DFT results

| Formula | Symmetry | System | Theory | Result |
|---|---|---|---|---|
| Mo8Ru | I4/mmm | (110) surface, 6.6 Å film | WC | density of states within about 0.2 eV of the Fermi energy 1.282 states/eV per atom |
| cubic MgPd$_2$Sb | Fm$\bar{3}$m | - | r²SCAN+SOC | density of states within about 0.2 eV of the Fermi energy 0.303 states/eV per atom; ⟨v$_F$⟩ 8.494 10⁵ m/s |
| La2RhAl4Ge2 | I4/mmm | (100) surface, 6.4 Å film | r2SCAN | density of states within about 0.2 eV of the Fermi energy 0.476 states/eV per atom |
| SrYPt2P2 | P-3m1 | - | PBEsol | density of states within about 0.2 eV of the Fermi energy 0.232 states/eV per atom; G$_H$ 48.28 GPa; Young's modulus E in the Hill approximation 126.6 GPa; C11 225.6 GPa; C12 128.2 GPa; C13 58.11 GPa |
| monoclinic SrPt$_2$InSb | P2$_1$/m | (0 1 0) slab, 6.8 Å slab | r2SCAN | density of states within about 0.2 eV of the Fermi energy 0.618 states/eV per atom |
| hexagonal Zr$_3$RhGa$_5$ | P$\bar{6}$2m | (10$\bar{1}$0) slab, 17.2 Å slab | r2SCAN | density of states within about 0.2 eV of the Fermi energy 0.299 states/eV per atom |
| tetragonal Hf$_2$TiSi$_2$ | P4/mbm | (1 0 1) slab, 11.3 Å slab | HSEsol | density of states within about 0.2 eV of the Fermi energy 0.562 states/eV per atom |
| Y$_4$AgAl$_3$ | - | film, in (110) orientation,, ca. 10 Å thick, outermost aluminum exchanged for gallium | PBEsol | density of states within about 0.2 eV of the Fermi energy 0.720 states/eV per atom |
| CaAu$_2$Si$_2$ | - | film, in (100) orientation,, ca. 11 Å thick, outermost gold exchanged for nickel | r2SCAN | density of states within about 0.2 eV of the Fermi energy 0.462 states/eV per atom |
| Zr5Te4 | I4/m | - | r2SCAN | density of states within about 0.2 eV of the Fermi energy 0.593 states/eV per atom |
| hexagonal PdNiGe | P$\bar{6}$2m | (10$\bar{1}$0) slab, 21.5 Å slab | r2SCAN | density of states within about 0.2 eV of the Fermi energy 0.317 states/eV per atom |
| orthorhombic TiV$_2$C | Cmcm | (0 1 0) slab, 4.3 Å slab | PBEsol | density of states within about 0.2 eV of the Fermi energy 1.197 states/eV per atom |